Calculated properties

Ca$_6$HgSI$_6$Cl$_6$ in R$\bar{3}$, no. 148, temperature: 300
functional: Boltzmann equation in r2SCAN
orientation-averaged phonon thermal conductivity at 300 K from r²SCAN Boltzmann transport calculations: 0.53 W m-1 K-1

LiZr2N3 in Immm
functional: r2SCAN meta-GGA
cell volume per atom: 11.7 Å³ per atom